- TlCl [#225]: r2SCAN theoretical smallest direct gap 2.715 eV; vs experiment: TlCl (CsCl structure, Pm-3m): smallest direct gap = 3.41 eV (4.2 K, X6+ to X6-)
- calcite-type InBO3: PBE0 theoretical smallest direct gap 5.926 eV